GGA-PBEsol gives α-strontium monouranate (remark: doubtful) a hole effective mass (harmonic mean over directions) of 1.370 m_0.